First-principles data

formula; symmetry; system; functional; remark; result
theta-Al2O3; C2/m; Mg on Al's site next to interstitial H, charge -1, spin 1/2, on the Al site with 6 O at a mean 1.93 Å, about C1 symmetry, nucleus: O with 3 Al at 1.77 to 1.87 Å, 2.26 Å from the atom with the most spin; PBEsol on HSE06 geometries; this charge is never the stable one; "isotropic hyperfine parameter a for ¹⁷O -33.7 MHz; A_dip(¹⁷O) (A∥ = A_iso + 2A_dip) -5.74 MHz; ¹⁷O C_Q 2.83 MHz; site spin magnetisation (Voronoi-cell integration) 0.035 electrons"
KNbO3 perovskite; -; film orientation: (111), biaxial strain: -2%, SG: R3m, axes: pseudocubic, a ≤ b ≤ c; DFT (PBEsol); not checked against measurements; "cell length a 3.972 Å; lattice parameter b 3.972 Å; lattice constant c 3.972 Å; V per formula unit 62.61 Å^3; mean bridging-anion bond angle between neighbouring octahedra 172.2 deg; largest departure of a unit-cell angle from 90° 1.4 deg"
monoclinic ordered In0.125Al0.875N; No. 8; rhenium substituting for aluminum (Re_Al), atomically ordered alloy, substitution at the 4b Wyckoff site, 4 neighbouring N atoms, average site–N distance 1.90 Å; r2SCAN meta-GGA; -; "d_min(Re–N), q = +1 1.95 Å; displacement of Re from the lattice site in charge state +1 0.23 Å; d_min(Re–N), q = 0 2.02 Å; displacement of Re from the lattice site in charge state 0 0.34 Å; d_min(Re–N), q = -1 2.10 Å; displacement of Re from the lattice site in charge state -1 0.24 Å"
splitting of Co(PF3)2* into Co(PF3)* + PF3* on the mixed cobalt/silicon-terminated CoSi2(110) surface; -; -; optB88-vdW//rev-vdW-DF2; this method puts whole depositions too far uphill; reaction energy E_rxn, non-interacting separate adsorbates -1.46 eV
α-quartz SiO2; No. 154; rhenium substituting for silicon (Re_Si), charge +2, spin 1/2, about C2 symmetry, nucleus: Si with 4 O at 1.58 to 1.73 Å, 3.28 Å from the atom with the most spin, mean of 2 alike; r²SCAN on HSE06 geometries; -; site spin magnetisation (Voronoi-cell integration) 0.003 electrons
rutile SnO2; P42/mnm; vacancy of O, net spin 0 μB at charge +2 and 1 μB at charge +1; r2SCAN meta-GGA; such barriers missed their lab check, and real ones can be far lower; classical hole capture barrier at charge +1 from the configuration coordinate diagram 0.09 eV
amorphous oxide with a metal composition of In:Ga:Zn = 1:1:4; -; O atom (of those within 4 Å) whose 1s level changes most at an O vacancy (charge 0); LAK with a full core hole on r²SCAN geometries; "such values missed their lab check; a learned potential made the glass; some sites may ionize in a larger cell; some sites include a lasting rearrangement of the glass"; "centre of gravity of the oxygen K-edge absorption spectrum in the range 528–548 eV (broadened by 1 eV, calibrated to the experimental ZnO peak), mean for the 5 sites with 1 Ga and 3 Zn nearest neighbours 538.52 eV; centre of gravity of the oxygen K-edge absorption spectrum in the range 528–548 eV (broadened by 1 eV, calibrated to the experimental ZnO peak), mean for the 3 sites with 2 In and 2 Zn nearest neighbours 538.46 eV; O K-edge XAS centroid (528–548 eV, 1 eV broadening, calibrated to the measured ZnO peak, averaged over the 3 O sites bonded to 1 In, 1 Ga and 2 Zn) 538.67 eV; O K-edge NEXAFS centroid position (528 to 548 eV, broadened by 1 eV, energy axis calibrated on the experimental ZnO peak, mean of the 5 absorbing sites with a first coordination shell of 4 Zn) 538.42 eV; O K-edge XANES onset energy shift with respect to the same atom in the defect-free host, 25-site average -0.23 eV; change in onset energy of an atom's O K-edge absorption on introducing the defect, lowest of 25 sites -0.71 eV"
hexagonal VN; No. 187; zirconium substituting for vanadium (Zr_V); RPBE on r²SCAN geometries; not checked against measurements; solution energy of Zr relative to bulk Zr and bulk V 1.12 eV
near-interface N_O in an a-Al2O3/a-InGaZn4O7 stack; -; 0.3 Å into the amorphous Al2O3 from interface 1, at a site bonded to 1 Al + 1 Ga + 2 Zn, Fermi level at the VBM of amorphous InGaZn4O7, against N2 molecules and O2 molecules; HISS; "one site in one model; not converged with the cell's size; not checked against measurements"; ΔE_f, charge state +1 3.35 eV
rhombohedral Sb2Te3; No. 166; boron substituting for tellurium (B_Te), Wyckoff position 6c, coordinated by 3 Sb at an average distance of 3.00 Å; DD-RSH-CAM; -; "d_min(B–Sb), q = -1 2.30 Å; displacement of B from the lattice site in charge state -1 2.11 Å"
cubic OsSi; No. 221; freestanding 0.42-nm-thick (110)-oriented thin film, 2-layer slab at 300 K, current in the [001] direction; RPBE on rescaled r²SCAN geometries; not checked against measurements; "conductance per unit width in the ballistic limit (Fermi energy shifted by -0.2 eV) 6.10 G₀/nm; conductance per unit width in the ballistic limit (Fermi energy shifted by -0.1 eV) 5.81 G₀/nm; conductance per unit width in the ballistic limit (Fermi energy shifted by +0.1 eV) 6.05 G₀/nm; conductance per unit width in the ballistic limit (Fermi energy shifted by +0.2 eV) 6.06 G₀/nm"
anatase (TiO2); -; manganese substituting for titanium (Mn_Ti), total magnetic moment 2 μB for q = +1 and 3 μB for q = 0; DD-r²SCAN; "the same atoms are lower as another defect; the spin is unsure; may be a broken-symmetry spin state"; "mass-weighted atomic displacement between the relaxed +1 and 0 charge states 2.36 amu^½ Å; maximum atomic displacement between charge states +1 and 0 0.24 Å"
beta-Si3N4; P63/m; vacancy of N next to interstitial H, on the N site with 3 Si neighbours at a mean 1.73 Å, net spin 1 μB at charge +1 and 0 μB at charge 0, in a metastable form at charge 0; r2SCAN meta-GGA; "one charge is never the lowest (negative U); a lower electronic state was found; such barriers missed their lab check, and real ones can be far lower"; "Marcus electron-capture barrier, q = +1 0.98 eV; classical hole capture barrier at charge 0 from the configuration coordinate diagram 0.00 eV; Marcus barrier for hole capture in charge state 0 0.00 eV"
amorphous In-Ga-Zn oxide (In:Ga:Zn = 1:3:6); -; "O atom (bonded to 2 In and 2 Zn; 2.40 Å from the defect) at an O vacancy holding one H (charge +1; as H on metal; the missing O was bonded to 1 Ga and 3 Zn; nearest metals Ga at 1.7 Å, Zn at 2.0 Å, Zn at 2.1 Å, Zn at 2.6 Å and Zn at 3.4 Å)"; LAK on r²SCAN geometries; "such values missed their lab check; a learned potential made the glass"; ¹⁷O quadrupole coupling constant (C_Q) 1.24 MHz
cubic Y2O3; No. 206; nickel substituting for yttrium (Ni_Y), charge -2, spin 1/2, on the Y site with 6 O at a mean 2.28 Å, about C1 symmetry, nucleus: O with 3 Y at 2.16 to 2.22 Å, 2.95 Å from the atom with the most spin; PBEsol on HSE06 geometries; -; "isotropic hyperfine parameter a for ¹⁷O -5.90 MHz; A_dip(¹⁷O) (A∥ = A_iso + 2A_dip) -3.12 MHz; ¹⁷O C_Q -0.78 MHz; site spin magnetisation (Voronoi-cell integration) 0.019 electrons"
non-crystalline In-Zn oxide of metal composition In:Zn = 1:3; -; "O atom (bonded to 3 In and 1 Zn; 3.11 Å from the defect) at an O vacancy (charge +2; the missing O was bonded to 1 In and 3 Zn; nearest metals Zn at 2.1 Å, Zn at 2.1 Å, In at 2.5 Å, Zn at 2.8 Å and In at 3.3 Å)"; r2SCAN meta-GGA; "such values missed their lab check; a learned potential made the glass"; "¹⁷O quadrupole coupling constant (C_Q) 2.47 MHz; EFG asymmetry parameter η 0.59"
non-crystalline In-Zn oxide of metal composition In:Zn = 2:1; -; "O atom (bonded to 3 In and 1 Zn; 3.05 Å from the defect) at interstitial H (charge -1; as a hydroxyl; nearest metals In at 2.4 Å, In at 2.5 Å, In at 2.6 Å, Zn at 2.6 Å and In at 2.9 Å)"; r2SCAN meta-GGA; "such values missed their lab check; a learned potential made the glass; the structure isn't a minimum in HSE06; it may ionize in a larger cell; metals trap two of the electrons, and in HSE06 such forms are almost never as stable as charge +1; includes a lasting rearrangement of the glass"; "¹⁷O quadrupole coupling constant (C_Q) 2.64 MHz; EFG asymmetry parameter η 0.34"
non-crystalline Ga-Zn oxide of metal composition Ga:Zn = 1:2; -; O atom (bonded to 1 Ga and 2 Zn at 1.82 to 1.97 Å), quenched sample no. 6, free of defects; r2SCAN meta-GGA; "such values missed their lab check; a learned potential made the glass"; "¹⁷O quadrupole coupling constant (C_Q) 3.79 MHz; EFG asymmetry parameter η 0.86"
clean m-HfO2(-111); -; Cl atom (bonded to 2 Hf of the surface) of reacted SOCl2 (split into ClOS (on Hf and O) and Cl (on Hf)), surface concentration Γ = 0.76 nm⁻²; r²SCAN ΔSCF on r²SCAN+rVV10 geometries; "its lab check passed, but had no case like this; other products may be lower"; Cl 2p3/2 binding energy (referenced to the vacuum level of the adsorbate-free surface, calibrated to one measured line) 203.58 eV
2H-WS2 (P63/mmc) with a substitutional Zr_W density of 7.7×10²⁰ cm⁻³ (4.17% of the W sublattice); -; bulk layered material, ordered neutral dopants, lattice constants fixed at pristine r2SCAN+rVV10 values, SOC neglected; r²SCAN on r²SCAN+rVV10 geometries; "not checked against measurements; its carriers just fill a band of the ordered array, and might be free in a random alloy"; theoretical change in E_g with doping (host-like valence edge to host-like conduction edge) -0.089 eV
Si2Cl6 adsorbed on Ni-terminated δ-Ni2Si(100) (axes b < a < c) precovered with 13.4 Si per nm²; -; 1.05 nm² cell; optB88-vdW//rev-vdW-DF2; "the same calculation in rev-vdW-DF2 missed its lab check on clean surfaces; it binds differently on the clean surface"; adsorption energy penalty vs. the clean surface (positive = weaker binding) 0.42 eV
reaction SiH4* + F* → SiH3* + HF* on Si-terminated IrSi(011) (axes b < a < c) precovered with 5.1 F per nm²; -; in-plane cell area 1.57 nm²; r²SCAN+rVV10//rev-vdW-DF2; "the same calculation in rev-vdW-DF2 missed its lab check on clean surfaces' barriers; the barrier may be too high, as the path starts above the reactants' lowest state; DFT didn't follow the whole path"; E_a of the reverse step, with the products adsorbed apart as the reference 2.30 eV
rutile GeO2; No. 136; tungsten substituting for germanium (W_Ge), charge +1, spin 1/2, about D2h symmetry, nucleus: Ge with 6 O at 1.87 to 1.94 Å, 3.47 Å from the atom with the most spin, mean of 4 alike; r²SCAN on HSE06 geometries; -; "⁷³Ge NQCC (eQV_zz/h) 17.3 MHz; site spin magnetisation (Voronoi-cell integration) 0.006 electrons"
amorphous In-Zn oxide (In:Zn = 5:1); -; "O atom (bonded to 4 In; 2.98 Å from the defect) at an O vacancy holding two H (charge +2; as one H on metal and a hydroxyl; the missing O was bonded to 3 In; nearest metals In at 2.0 Å, In at 2.3 Å, In at 2.7 Å, Zn at 2.8 Å and In at 3.5 Å)"; r2SCAN meta-GGA; "not checked against measurements; a learned potential made the glass; without the cell's charged background, about 0.2 eV higher per unit of positive charge; with the core hole its sign may differ"; "O 1s BE shift (initial state only) vs. mean O BE of the defect-free film 0.26 eV; defect-induced initial-state shift in the O 1s binding energy of the same atom -0.03 eV"